DFT results

compound & symmetry & case & functional & remark & result \\
\hline
orthorhombic strontium zirconium oxide (SrZrO$_3$) & Imma, #74 & CB electrons & r²SCAN with spin–orbit coupling & - & largest ratio of power factor to scattering time at room temperature 9.4 ×10¹⁰ W/(m K² s); largest ratio of power factor to scattering time at 600 K 34 ×10¹⁰ W/(m K² s); largest ratio of power factor to scattering time at 900 K 66 ×10¹⁰ W/(m K² s) \\
tetragonal Ir$_2$SrGe$_2$ & I4/mmm, #139 & - & r²SCAN with spin–orbit coupling & The undoped crystal's own electrons and holes change the coefficient by 10 μV/K or more up to 10²¹ per cm³ at 300 K, up to 10²¹ at 600 K and up to 10²¹ at 900 K, and the second set's often at heavier doping and lower temperature too. Those values, of which some even have their sign reversed, hang on the overlap, and on giving electrons and holes the same relaxation time. HSE06 gives these bands no gap & intrinsic conductivity per unit relaxation time (σ/τ) at room temperature 310 ×10¹⁸ per Ω m s; intrinsic conductivity per unit relaxation time (σ/τ) at T = 600 K 310 ×10¹⁸ per Ω m s; intrinsic conductivity per unit relaxation time (σ/τ) at T = 900 K 310 ×10¹⁸ per Ω m s \\